Computed values

compound, space group, case, functional, remark, result
SrAg3, P63/mmc, -, SOGGA, -, energy relative to the R-3m structure -17.59 meV/atom
Zr₂InN MAX phase, -, +6.75% shear deformation between [0001] and [11̄00], MS-B86bl, -, density of states within about 0.2 eV of the Fermi level 0.407 states/eV per atom
Nb₅W₄Mo, #123, -, DFT-r2SCAN, -, energy of formation -0.05 eV/atom
Ag₂ZnSiSeTe₃, #8, -, revPBE0, -, theoretical smallest direct gap 1.633 eV
HgZnSTe, R3m, -, Stillinger-Weber (force field), -, volume 26.6 Å³/atom
Co3CuAl2, P3m1, at 3 GPa, DFT-PBEsol, -, density of states within about 0.2 eV of the Fermi level 0.959 states/eV per atom; spin polarisation near the Fermi level -48.32 %; largest spin moment on one atom 1.336 μB
AgCu₂Al₄, #166, pressure: 2 GPa, DFT-r2SCAN, -, density of states within about 0.2 eV of the Fermi level 0.262 states/eV per atom
TaTiW2, P42/mmc, -, DFT-r2SCAN, -, volume 16.4 Å³/atom
MgHCl, #194, under biaxial strain of +1.5% in the (112̄0) plane, B3LYP, -, theoretical smallest direct gap 4.605 eV
HfCuIn, #189, under biaxial strain of +1.5% in the (0001) plane, DFT-r2SCAN, -, strain normal to the (0001) plane -1.840 %
HfTa₄N₄, #87, -, DFT (LDA), -, density of states within about 0.2 eV of the Fermi level 0.408 states/eV per atom
SnCd₂ZnSe₄, #1, -, TM, doubtful: it includes the strain energy of another functional's geometry, energy of formation -0.44 eV/atom
Lu₂ZnNi₂, #71, -4.5% [100] uniaxial strain, r²SCAN+SOC, -, density of states within about 0.2 eV of the Fermi level 0.681 states/eV per atom
CoNi₂In, #119, -, rMS-RPBEl, -, density of states within about 0.2 eV of the Fermi level 1.315 states/eV per atom; mean Fermi velocity 1.769 10⁵ m/s; spin polarisation near the Fermi level -73.72 %; largest spin moment on one atom 1.641 μB
MgCd4S4Se, Imm2, -, PBE0, -, theoretical band gap 2.92 eV
Mg2Si, Pnma, at 8 GPa, DFT-HSE06, -, density of states within about 0.4 eV of the Fermi level 0.117 states/eV per atom
C₂H₇ClN₄O₄Se, #2, -, HISS, -, theoretical band gap 4.45 eV
ScFeCo, Imma, -, DFT-r2SCAN, doubtful, lattice constant c 6.794 Å
Mo2CrMn, Fm-3m, -, SCAN+rVV10, -, energy of formation 0.22 eV/atom
La4Tl3, R-3, -, HISS, -, density of states within about 0.4 eV of the Fermi level 0.805 states/eV per atom
chalcopyrite copper aluminum ditelluride, -, +1.6% [100] uniaxial strain, DFT-PBEsol, -, mean electron mass 0.10 m_e
MgHgCdTe3, P3m1, -, DFT-r2SCAN, -, volume 34.8 Å³/atom
Sn4GeSe5, I4, -, PET-OMat-S (machine-learned potential), without LO-TO splitting, top optical phonon 151 cm-1
SnGePb₄, #164, pressure: 2 GPa, DFT-r2SCAN, -, change in volume -4.986 %